| Crystal | Symmetry | Case | Theory | Remark | Magnetic moment [μB/atom] | experiment |
|---|---|---|---|---|---|---|
| FeCo$_{2}$Ni$_{9}$ | No. 123 | at 4 GPa | DFT (r2SCAN) | - | 1.14 | - |
| Fe | No. 225 | +2.4% [001]/[110] shear strain | DFT (r2SCAN) | - | 2.55 | unstrained Fe (Im-3m): saturation moment per atom 2.221 μB |
| Sc$_{4}$Co$_{2}$PdZn | No. 166 | ferromagnetic (0001) planes stacked antiferromagnetically | DFT (r2SCAN) | - | 0.00 | - |
| CrV$_{2}$CN$_{2}$ | No. 139 | - | PBEsol+SOC | not the ground state | 0.19 | - |
| CuTa2O6 | P42/mnm | -4.5% uniaxial strain along [110] | PBE0 | - | 0.11 | - |
| La$_{2}$Fe$_{17}$ | No. 166 | biaxially strained by +2% in the (0001) plane | DFT (r2SCAN) | - | 2.21 | - |
| PuAu5 | P6/mmm | - | hybrid DFT (HSE06) | - | 0.93 | - |
| NpH$_{3}$ | No. 164 | biaxially strained by +1.2% in the (0001) plane | hybrid DFT (HSE06) | - | 0.00 | - |